First-principles data

Crystal  System  Method  Remark  Result
β-silicon nitride  interstitial Fe atom, charge 0, spin 1, about S6 symmetry, nucleus: Si with 4 N at 1.73 to 1.74 Å, 5.76 Å from the atom with the most spin, mean of 6 alike  DD-PBE0 on HSE06 geometries  -  spin-up minus spin-down electron count in the atom's Voronoi cell -0.001 electrons
the gas-phase oxidative addition Ru(CH3)Cp(CO) + SiH2Cl2 → Ru(SiH2Cl)(CH3)CpCl(CO)  -  transition-state theory with Eckart tunneling on PW6B95-D3(BJ)//ωB97X-D3(BJ)  the same calculation in ωB97M-V missed its lab check on rates; part of the path wasn't followed, so the barrier may be higher; overstated, as the saddle lies below the reactants; may be far slower at low pressure; the pair may be trapped as a complex  log10(k∞/cm³ molecule⁻¹ s⁻¹) at 100 °C -10.3; log10(k∞/cm³ molecule⁻¹ s⁻¹) at 200 °C -11.4; log10(k∞/cm³ molecule⁻¹ s⁻¹) at 300 °C -12.2; log10(k∞/cm³ molecule⁻¹ s⁻¹) at 400 °C -12.8
pair of neutral F and Mn atoms in vacuum  energies in the center-of-mass system, collision at zero impact parameter, lowest state found  scalar-relativistic MP2  not checked against measurements  r_min(E = 1 eV) 1.349 Å; r_min(E = 3 eV) 1.294 Å; r_min(E = 10 eV) 1.174 Å; r_min(E = 30 eV) 0.995 Å; r_min(E = 100 eV) 0.753 Å; r_min(E = 300 eV) 0.564 Å
N substituting for O together with added F near the amorphous SiO₂/amorphous InGaZnO₄ interface (structural model 2)  d_int = 6.4 Å (in a-InGaZnO₄, from interface #1)  DFT-r2SCAN  one site in one model; the glass itself may hold the carrier; includes a wider rearrangement of the stack; an unsure charge correction; its depth differs with its charge; the same calculation in HSE06 missed its lab check  trap energy ET − EV for the +3/-2 transition, with respect to the a-InGaZnO₄ valence band 0.74 eV